Simulation summary

According to r2SCAN, Rh5Y2Sb2 (space group P4/mmm) has a total DOS at the Fermi energy calculated with SOC of 0.69 per eV per atom.
According to r2SCAN, BaYbCN2Cl2 (space group Cm) has a DOS effective mass md* of the conduction band of 0.84 m_0, a conduction band effective density of states Nc at 300 K of 1.9e+19 cm^-3, an energy separation between the two lowest conduction bands of 0.28 eV, a mdh* of 45 m_0, a Nv at 300 K of 7.5e+21 cm^-3 and a splitting of the top two valence bands of 0.01 eV.
According to r2SCAN shifted to the HSE06 gap, ZrLiKS3 (space group P21/m) has a real part of the refractive index at 589 nm with the electric field 22° off the a axis of 2.31, a n(589 nm) at 40° from c of 2.53 and a refractive index n along [010] at λ = 589 nm of 2.66.
At the r2SCAN level, ZnAu6Hf (space group C2/m) shows an imaginary part of the dielectric constant due to interband transitions at 3 eV of 15 and an imaginary part of the dielectric constant due to interband transitions at 5 eV of 6.9.
At the r2SCAN level, AlCa3P3 (space group Cmce) shows an elastic constant C44 of 38.1 GPa, an elastic constant C55 of 33.7 GPa and an elastic constant C66 of 31.9 GPa.
At the r2SCAN+rVV10 level, HoCsGeSe3 (space group P21/m) (remark: 4f levels left out) shows an energy above the ground-state hull of 19 meV per atom and a ρ_calc of 5.28 g/cc.
At the r2SCAN level, Sn6NiSc2 (space group Cmmm) shows a n(Sn 5p) per atom summed over filled states of 2.7 and a band center ε_5p − EF of occupied Sn states of -3.31 eV.
At the r2SCAN level, PbSCNCl (space group Pnma) shows a Vzz at the Pb nucleus of 3.27 ×10²¹ V/m², an EFG asymmetry (Pb) of 0.05, a Vzz at the C nucleus of -3.34 ×10²¹ V/m², an EFG asymmetry (C) of 0.16, a Vzz at the N nucleus of -4.32 ×10²¹ V/m² and an EFG asymmetry (N) of 0.02.
According to r2SCAN, Ti4MnS8 (space group C2/m) has a magnetic moment per atom of 0.25 Bohr magnetons per atom.
At the r2SCAN level, IrRh6V (space group P4/mmm) shows a plasma frequency of 5.92 eV, an rms band velocity at the Fermi level of 4.32 ×10⁵ m/s, a resistivity–mean free path product (ρλ) of 6.62 ×10⁻¹⁶ Ω m², a smallest principal plasma frequency of 5.83 eV, an ωp,max of 5.97 eV and a resistivity–mean free path product along the best axis of 6.35 ×10⁻¹⁶ Ω m².
At the r2SCAN level, AlV2Nb (space group P4/mmm) shows an imaginary part of the dielectric constant due to interband transitions at 0.5 eV of 18, an imaginary part of the dielectric constant due to interband transitions at 0.75 eV of 26, an imaginary part of the dielectric constant due to interband transitions at 1 eV of 37, an imaginary part of the dielectric constant due to interband transitions at 1.25 eV of 30, an imaginary part of the dielectric constant due to interband transitions at 1.5 eV of 29 and an imaginary part of the dielectric constant due to interband transitions at 2 eV of 28.
According to r2SCAN+rVV10, NiPtTe4 (space group P2/m) has a Vzz at the Ni nucleus of -1.00 ×10²¹ V/m², an EFG asymmetry (Ni) of 0.54, a magnitude of CQ(Ni) of 3.92 MHz and a position of the highest-frequency peak in the nickel NQR spectrum of 2.05 MHz.